{"compound": "HfSiCSn", "space_group": "No. 156", "system": "on the lattice of GeSiCSn", "method": "GGA-PBE", "DOS near EF (about ±0.4 eV) [states/eV per atom]": 0.460}
{"compound": "Ag2LiScCl6", "space_group": "No. 225", "method": "r²SCAN", "calculated minimum direct band gap [eV]": 2.276}
{"compound": "Pb2Cd3S4Se", "space_group": "Imm2", "system": "+1.5% biaxial strain in the (001) plane", "method": "GGA-PBEsol", "longest Pb bond length in the first coordination shell [angstrom]": 2.911, "εzz (z normal to the (001) plane) [%]": -2.153}
{"compound": "GeSe", "space_group": "P63mc", "method": "rev-vdW-DF2", "relative energy (rocksalt phase = 0) [meV atom⁻¹]": 152.7}